r2SCAN+rVV10 gives tetragonal BiRu$_2$O$_5$ in P4/mmm, tetragonal a largest atomic moment of 0.75 μB, a magnetisation of 0.00 T, a size of the spin polarisation at Fermi level of 0.00 % and a lead of parallel spins over the best other order of -12 meV per magnetic atom.